Task: estimate the DFT (r2SCAN) result for F_O–Ca_Hf in m-HfO₂.
Answer: lowest energy found relative to the nearest pair (charge -1, 4.87 Å apart) 0.64 eV and lowest energy found relative to the nearest pair (charge -1, 4.98 Å apart) 0.65 eV

Q: What does DFT (r2SCAN) give for Va_Zn–F_O in wurtzite ZnO?
A: The lowest energy found relative to the nearest pair (charge -1, 3.23 Å apart) is 0.85 eV, the lowest energy found relative to the nearest pair (charge -1, 3.79 Å apart) is 0.85 eV and the lowest energy found relative to the nearest pair (charge -1, 4.57 Å apart) is 0.84 eV.

Q: What does DFT (r2SCAN) give for Na on Mg's site next to a vacancy of Mg in MgO (space group Fm-3m)?
A: The lowest energy found relative to the nearest pair (charge -3, 4.21 Å apart) is 0.04 eV.

Q: What does DFT (r2SCAN) give for Zn_Ga–O_N in wurtzite GaN (space group No. 186)?
A: The lowest energy found relative to the nearest pair (charge 0, 3.23 Å apart) is 0.43 eV, the lowest energy found relative to the nearest pair (charge 0, 3.73 Å apart) is 0.48 eV, the lowest energy found relative to the nearest pair (charge 0, 3.74 Å apart) is 0.48 eV and the lowest energy found relative to the nearest pair (charge 0, 4.54 Å apart) is 0.48 eV.